* TiCoGe2Si2 (space group R3m): AM05 electronic DOS in a window of about ±0.2 eV centered on the Fermi energy 0.353 states/eV per atom